Simulation summary

bare W(110) versus amorphous Si3N4 with surface densities of 4.3 nm⁻² NH2 and 4.3 nm⁻² NH, initial uptake of MoCl5 after the inhibitor C6H6 (100 Pa; a full layer wherever it stays), precursor at 10 Pa
functional: transition-state theory on optB88-vdW//r2SCAN+rVV10 (no better than guessing on published processes)
remark: r2SCAN+rVV10 missed its lab check on sticking probabilities; first steps on ideal surfaces, not a film's selectivity; one patch of a glass that a learned potential made; the slab has a lower form; this approach missed its lab check on selectivity; uptake on Si3N4 may be too high; uptake on W(110) is rough
log10 of the uptake rate ratio of W(110) to Si3N4 at 400 °C: -5.9